compound & symmetry & system & functional & magnetic moment [μB/atom] \\
\hline
EuSrAsI & R3m, #160 & strained +2.25% in shear between [11̄00] and [0001] & PBEsol & 1.75 \\
NiIn₂F₈ & P2₁/c, #14 & - & PBE+U & 0.18 \\